cubic Ni1 Si2 (Fm-3m)
functional: r²SCAN
enthalpy of formation: -0.35 eV/atom
measured: formation enthalpy -94.2 kJ/mol, or -0.325 eV/atom (298 K)

orthorhombic Bi₂S₃, uniaxially strained by -0.8% along [001]
functional: r2SCAN+D3(BJ)
strain energy per atom: 0.280 meV atom⁻¹
σ_uniaxial (tensile > 0): -0.459 GPa